DFT results

| compound | symmetry | system | functional | remark | result |
|---|---|---|---|---|---|
| Ru(0001) surface with a 1/4 ML p(2×2) oxygen adlayer in hcp hollow sites | - | surface Ru atom (bonded to 9 Ru, and to O of the adsorbate; 1.2 Å below the adsorbate-free surface's top heavy atom; one of 2 alike) beside reacted MoO2Cl2 (split into ClMoO2 (on O and Ru) and Cl (on Ru)), surface concentration Γ = 0.99 nm⁻² | r²SCAN ΔSCF on r²SCAN+rVV10 geometries | its lab check passed, but had no case like this; other products may be lower | Ru 3d5/2 BE (vs. EF, one-point calibration to experiment) 279.92 eV; EB(Ru 3d5/2) − EB(substrate Ru 3d5/2) -0.08 eV; initial-state term of ΔEB(Ru 3d5/2) relative to the substrate line -0.07 eV; final-state component of the Ru 3d5/2 CLS (referenced to the substrate line) -0.01 eV |
| GaSb | F-43m | Y on Ga's site at the antiphase boundary on (110), charge 0 | r²SCAN (VASP) | - | relaxation volume far from the fault 25.8 Å³ |